DFT results

compound & space group & case & method & remark & result \\
\hline
bare (101) surface of anatase TiO$_{2}$ & - & surface Ti atom (bonded to 5 O, and to O of the adsorbate; 0.7 Å below the adsorbate-free surface's top heavy atom) beside intact adsorbed EtCOOH, surface coverage 0.86 nm⁻² & r2SCAN on r2SCAN+rVV10 geometries & - & Ti Bader charge (ground state) 2.32 e; QTAIM charge of Ti in the presence of the core hole, including the hole's charge 2.12 e \\
W & Pm$\bar{3}$n & vacancy-assisted Ti migration, substitutional on the W site, paired with V_W & r2SCAN meta-GGA & - & Q$_{B}$(Ti, TS) from Bader charge analysis 1.20 e; μ(Ti) at the transition state 0 Bohr magnetons; defect relaxation volume in the saddle-point configuration -6.3 Å^3; minimum Ti-W distance at the transition state 2.51 Å \\
NiSi$_{2}$ & Fm$\bar{3}$m & vacancy-assisted Ti migration, substitutional on the Ni site, paired with V_Ni & r2SCAN meta-GGA & - & Q$_{B}$(Ti, TS) from Bader charge analysis 1.17 e; μ(Ti) at the transition state 0 Bohr magnetons; defect relaxation volume in the saddle-point configuration 5.9 Å^3; minimum Ti-Si distance at the transition state 2.44 Å; minimum Ti-Ni distance at the transition state 2.78 Å \\
o-phase Hf$_{0.5}$Zr$_{0.5}$O$_{2}$ MIM stack with TiN(111) as both electrodes & - & Ti atom (bonded to 1 H at 1.79 Å, 3 N at 2.06 to 2.12 Å and 1 O at 2.54 Å; bonded to the added H; in the electrode's outer plane that the polarization points away from) at interstitial H (1.8 Å into the orthorhombic Hf0.5Zr0.5O2 from the electrode's outer plane that the polarization points away from) in a stack & r2SCAN meta-GGA & one small model of the interface; the stack's own moments are left out & Ti Bader charge (ground state) 1.47 e \\